Calculated properties

We ran r2SCAN meta-GGA on CoPd2PtGe8 in C2 and found that its formation energy per atom is -0.14 eV atom⁻¹.
We ran optB86b-vdW on Ca2Zn4AlSn3 in C222, orthorhombic (remark: doubtful: it includes the strain energy of another functional's geometry) and found that its formation energy per atom is -0.30 eV atom⁻¹.
We ran DFT (PBEsol) on K2ZnGeSe4 in P4/nbm and found that its formation energy per atom is -0.79 eV atom⁻¹.
We ran PET-OMat-S (machine-learned potential) on NbWTa2Te8 in Pmm2, orthorhombic (remark: doubtful: it includes the strain energy of another functional's geometry) and found that its formation energy per atom is -0.30 eV atom⁻¹.